Calculated properties

formula  case  functional  remark  result
H at the Σ3 (111)[1-10] symmetric tilt grain boundary in bcc Mo  one solute atom per 0.69 nm²  DFT-PBEsol  only its sign in r2SCAN was checked against measurements  solute-induced change in the work of separation per solute atom in the Rice-Wang model, solute staying where cleavage leaves it (negative = embrittling) -0.15 eV
B at the Σ5 (310)[001] symmetric tilt grain boundary in fcc Cu  one solute atom per 0.81 nm²  DFT-r2SCAN  only its sign was checked against measurements  change in Griffith work of interfacial separation per solute atom (Rice-Wang, negative if embrittling), solute at the energetically preferred site on either fracture surface 0.55 eV; W<sub>sep</sub>(segregated) − W<sub>sep</sub>(clean), solute at the lowest-energy site on either fracture surface 0.11 J m⁻²